We ran B3LYP-D4/C-PCM on the first transition state in the aqueous cleavage of the Ge-Ge bond of Ge(GeH3)(OH)2-GeH3 (a cluster model of germanium) by OH⁻ (1 further explicit water, etchant at 1 mol/L, associative path; at this point: Ge-O forms and H transfer) and found that its Ge–Ge distance to the leaving group is 2.443 Å, its imaginary frequency (absolute value) is 496 cm⁻¹, its Ge-O distance (forming bond) is 2.843 Å and its attack angle relative to the bond to the leaving group is 77 °.
We ran B3LYP-D4/C-PCM on the first intermediate in the aqueous cleavage of the Ge-Ge bond of GeH2-Ge on an edge of a ten-atom cage cut from germanium and capped with H, as on a (100) face (a cluster model of germanium) by F⁻ (3 further explicit waters, etchant at 1 mol/L, direct path with no adduct; at this point: with the bond broken and a new group on the center) and found that its Ge–Ge distance to the leaving group is 4.614 Å, its new Ge–F bond length is 1.851 Å and its ∠(new bond, bond to LG) is 129 °.
When the first transition state in the aqueous cleavage of the Ge-Ge bond of Ge(OH)-Ge at a corner of a ten-atom cage cut from germanium and capped with H, as on a (111) face (a cluster model of germanium) by HF2⁻ (3 further explicit waters, etchant at 1 mol/L, associative path; at this point: Ge-F forms and H transfer) is calculated with B3LYP-D4/C-PCM, the Ge–Ge distance to the leaving group is 2.521 Å, the imaginary frequency (absolute value) is 38 cm⁻¹, the Ge-F distance (forming bond) is 2.256 Å and the attack angle relative to the bond to the leaving group is 170 °.
We ran B3LYP-D4/C-PCM on the second intermediate in the aqueous cleavage of the Ge-Ge bond of GeH2(GeH3)-GeH3 (a cluster model of germanium) by OH⁻ (no further explicit waters, etchant at 1 mol/L, associative path; at this point: with the bond broken and a new group on the center) and found that its Ge–Ge distance to the leaving group is 4.228 Å, its new Ge–O bond length is 1.827 Å and its ∠(new bond, bond to LG) is 51 °.
When the first transition state in the aqueous cleavage of the Ge-Ge bond of GeH(GeH3)2-GeH3 (a cluster model of germanium) by HF with H3O⁺ (3 further explicit waters, etchant at 1 mol/L, its parts already together, dissociative path; at this point: Ge-Ge breaks and 2 H transfers) is calculated with B3LYP-D4/C-PCM, the Ge–Ge distance to the leaving group is 2.717 Å and the imaginary frequency (absolute value) is 1122 cm⁻¹.
When the second intermediate in the aqueous cleavage of the Ge-Ge bond of Ge(OGeH3)2(GeH3)-GeH3 (a cluster model of germanium under its native oxide) by HF (3 further explicit waters, etchant at 1 mol/L, associative path; at this point: with the bond broken and a new group on the center) is calculated with B3LYP-D4/C-PCM, the Ge–Ge distance to the leaving group is 4.561 Å, the new Ge–F bond length is 1.801 Å and the ∠(new bond, bond to LG) is 150 °.
When the intermediate in the aqueous oxidation of the Ge-Ge bond of GeH(OH)2-GeH3 (a cluster model of germanium) by H2O2 with F⁻ (3 further explicit waters, etchant at 1 mol/L, its parts already together, multistep oxidation; at this point: adduct) is calculated with B3LYP-D4/C-PCM, the Ge–Ge distance to the leaving group is 2.445 Å.
We ran B3LYP-D4/C-PCM on the second transition state in the aqueous cleavage of the Ge-Ge bond of GeH(OH)2-GeH3 (a cluster model of germanium) by OH⁻ with N(CH3)4⁺ (3 further explicit waters, etchant at 1 mol/L, its parts already together, associative path; at this point: Ge-Ge breaks) and found that its Ge–Ge distance to the leaving group is 3.357 Å and its imaginary frequency (absolute value) is 55 cm⁻¹.
We ran B3LYP-D4/C-PCM on the first intermediate in the aqueous cleavage of the Ge-Ge bond of GeH(OH)2-GeH3 (a cluster model of germanium) by water (helped by NH3) (3 further explicit waters, etchant at 1 mol/L, associative path; at this point: adduct) and found that its Ge–Ge distance to the leaving group is 2.441 Å.
We ran B3LYP-D4/C-PCM on the second intermediate in the aqueous cleavage of the Ge-Ge bond of Ge(GeH3)(OH)F-GeH3 (a cluster model of germanium) by HF (3 further explicit waters, etchant at 1 mol/L, associative path; at this point: with the bond broken and a new group on the center) and found that its Ge–Ge distance to the leaving group is 4.299 Å.
When the intermediate in the aqueous oxidation of the Ge-Ge bond of Ge(OGeH3)(GeH3)2-GeH3 (a cluster model of germanium under its native oxide) by HO2⁻ (3 further explicit waters, etchant at 1 mol/L, multistep oxidation; at this point: adduct) is calculated with B3LYP-D4/C-PCM, the Ge–Ge distance to the leaving group is 2.443 Å.
When the third transition state in the aqueous cleavage of the Ge-Ge bond of Ge(GeH3)(OH)2-GeH3 (a cluster model of germanium) by HF2⁻ (3 further explicit waters, etchant at 1 mol/L, associative path; at this point: H transfer) is calculated with B3LYP-D4/C-PCM, the Ge–Ge distance to the leaving group is 4.589 Å and the imaginary frequency (absolute value) is 938 cm⁻¹.
We ran B3LYP-D4/C-PCM on the first transition state in the aqueous oxidation of the Ge-Ge bond of Ge(OGeH3)3-GeH3 (a cluster model of germanium under its native oxide) by peracetic acid (3 further explicit waters, etchant at 1 mol/L, multistep oxidation; at this point: Ge-O forms and 2 H transfers) (remark: a structure keeps a stray imaginary mode; the vibrations don't confirm a saddle) and found that its Ge–Ge distance to the leaving group is 2.426 Å, its imaginary frequency (absolute value) is 23 cm⁻¹, its Ge-O distance (forming bond) is 2.627 Å and its attack angle relative to the bond to the leaving group is 75 °.